DFT results

crystal	symmetry	method	result
Ba2BiFeSe5	Pnma	r2SCAN+rVV10	hole mass (along a) 6.8 m_e; hole mass (along b) 12 m_e; hole mass (along c) 15 m_e
EuBr3·6H2O	P2/c	r2SCAN+rVV10	hole mass (at 14° from c) 3.2 m_e; hole mass (at 14° from the normal to the bc plane) 16 m_e; hole mass (along b) 46 m_e
C13H11AgClN3	P-1	r2SCAN+rVV10	hole mass (at 4° from [110]) 4.8 m_e; hole mass (at 19° from [1−10]) 14 m_e; hole mass (at 13° from the normal to the ab plane) 30 m_e
RbK2CuF8	P2/m	r2SCAN meta-GGA	hole mass (along [101]) 48 m_e